Crystal  System  Functional  Remark  Result
substitutional Rh on the Si site 0.5 Å below the Si/Ti-terminated C54-TiSi$_{2}$(131) surface  c > b > a cell setting  rev-vdW-DF2  metastable, as a structure with a displaced host atom lies lower  Δz of Rh from the topmost clean-surface atoms (positive outward) -0.10 Å; Δr(Rh) relative to the lattice site 0.47 Å; nearest-neighbor Rh–Si distance 2.38 Å; nearest-neighbor Rh–Ti distance 2.59 Å; atoms-in-molecules (AIM) charge of rhodium -0.83 e; maximum relaxation distance of any host atom 0.25 Å
Si/Ti-terminated TiSi(210) with one Si atom 0.7 Å below the surface replaced by Rh  axes b < c < a  rev-vdW-DF2  -  Δz of Rh from the topmost clean-surface atoms (positive outward) -0.77 Å; Δr(Rh) relative to the lattice site 0.12 Å; nearest-neighbor Rh–Ti distance 2.43 Å; nearest-neighbor Rh–Si distance 2.44 Å; atoms-in-molecules (AIM) charge of rhodium -1.52 e; maximum relaxation distance of any host atom 0.09 Å